α-cristobalite SiO2(101) with 4.9 single silanols per nm², band of the O-H stretch of hydrogen-bonded OH bonded to Si (one mode per cell) at the reacting site after the step O-Ru(C5H5)* + HCOOH → O-Ru(O2CH)* + CpH (earlier: RuCp2 binds at O-H and loses Cp as CpH), 1.6 nm² cell by r²SCAN+rVV10 (remark: such values missed their lab check in r2SCAN+rVV10; the product may have lower forms; rough for a hydrogen-bonded group) => Morse-corrected vibrational frequency 3225 cm^-1